Simulation summary

| Crystal | Space group | Theory | Remark | Density [g/cm³] | observed |
|---|---|---|---|---|---|
| ZnGa6Al2 | P-6m2 | r²SCAN | - | 5.80 | - |
| Sr2Au4Sn3Ge | P-4m2 | r²SCAN | - | 9.48 | - |
| HfFeCoGa | F-43m | r²SCAN | - | 10.9 | - |
| Sr3Fe2WO9 | C2/m | r2SCAN+U | - | 6.33 | - |
| Hf6Co7Ga16 | Fm-3m | r²SCAN | - | 10.2 | - |
| InGa2Se4 | P-42m | r2SCAN+rVV10 | elastically unstable | 4.97 | - |
| tetraphosphorus hexaoxide | P21/m | r2SCAN+rVV10 | elastically unstable | 2.46 | density = 2.135 g/cm³ (294 K, dilatometry) |
| Ni4Pd4Pt | I4/mmm | r²SCAN | - | 11.9 | - |